Calculated properties

Crystal & Space group & Case & Method & Result \\
\hline
In3RhSc3Si2 & P-62m, no. 189 & - & PET-OMAD-S (machine-learned potential) & lowest optical phonon frequency at Γ (imaginary shown as negative) 103.8 cm^-1 \\
ZrHfS2Te2 & P-3m1, no. 164 & under biaxial strain of +1.5% in the (0001) plane, other dimensions fixed & rVV10 & lowest optical phonon frequency at Γ (imaginary shown as negative) 23.55 cm^-1 \\
Na2RbP & Pmmn, no. 59 & at the lattice parameters of CsNa2P & PET-OMAD-S (machine-learned potential) & lowest optical phonon frequency at Γ (imaginary shown as negative) 50.34 cm^-1 \\
Ga2PdCaGe & I4mm, no. 107 & - & MACE-MPA-0 (machine-learned potential) & lowest optical phonon frequency at Γ (imaginary shown as negative) 73.01 cm^-1 \\
IrZr2 & I4/mmm, no. 139 & - & HSE06 & lowest optical phonon frequency at Γ (imaginary shown as negative) 127.4 cm^-1 \\
KLa2NbO6 & C2/m & +1.5% biaxial strain in the (010) plane & r²SCAN & lowest optical phonon frequency at Γ (imaginary shown as negative) 88.94 cm^-1 \\
HgAu2GeS2Te2 & Fmm2, no. 42 & - & WC & lowest optical phonon frequency at Γ (imaginary shown as negative) -32.12 cm^-1 \\
YAgS2 & I4_1/amd, no. 141 & - & r2SCAN+D3(BJ) & lowest optical phonon frequency at Γ (imaginary shown as negative) -32.44 cm^-1; mean clamped-ion dielectric constant 7.010; isotropically averaged refractive index n(λ → ∞) 2.648; birefringence Δn (n_e − n_o) -0.167 \\
zinc cyanamide & I-42d, no. 122 & uniaxial strain ε = -1% along [110] & r²SCAN & lowest optical phonon frequency at Γ (imaginary shown as negative) 56.98 cm^-1; mean clamped-ion dielectric constant 3.480; isotropically averaged refractive index n(λ → ∞) 1.865 \\
Au8Pt2NbTa & C2/m, no. 12 & at the lattice parameters of TaNbPt2Pd8 & PET-OMat-S (machine-learned potential) & lowest optical phonon frequency at Γ (imaginary shown as negative) 69.28 cm^-1 \\
ordered Cd0.75Zn0.25Se & R3m, no. 160 & - & Stillinger-Weber (force field) & lowest optical phonon frequency at Γ (imaginary shown as negative) 46.02 cm^-1 \\
VTa5 & P4/mmm, no. 123 & uniaxial strain ε = +3% along [110] & rev-vdW-DF2 & lowest optical phonon frequency at Γ (imaginary shown as negative) 50.32 cm^-1 \\
IrCuK2H6 & P-3m1, no. 164 & - & HSE06 & lowest optical phonon frequency at Γ (imaginary shown as negative) -31.88 cm^-1 \\
Mg2Zn3CdSe4Te2 & P1 & - & PBEsol & lowest optical phonon frequency at Γ (imaginary shown as negative) 42.03 cm^-1; mean clamped-ion dielectric constant 6.904; isotropically averaged refractive index n(λ → ∞) 2.627 \\
titanium orthosilicate & I-4, no. 82 & -1% isotropic strain within the (001) plane & PBEsol & lowest optical phonon frequency at Γ (imaginary shown as negative) -30.21 cm^-1 \\
ScAuO2 & P63/mmc & - & r2SCAN+D3(BJ)-ATM & lowest optical phonon frequency at Γ (imaginary shown as negative) 44.64 cm^-1; mean clamped-ion dielectric constant 6.661; isotropically averaged refractive index n(λ → ∞) 2.581; birefringence Δn (n_e − n_o) -0.275 \\